First-principles data

At the DFT-r2SCAN level, AlY₄Ge₈ (Pmm2, #25) shows a perceptual lightness L* of 81, an a* coordinate in CIELAB color space of 1, a CIE b* of 6 and a C* (CIELAB color) of 6.

According to r2SCAN+rVV10, La₅Te₄S (I4/mmm, #139) has a dip position in the reflection spectrum of 480 nm and a reflectance at the dip of 14 %.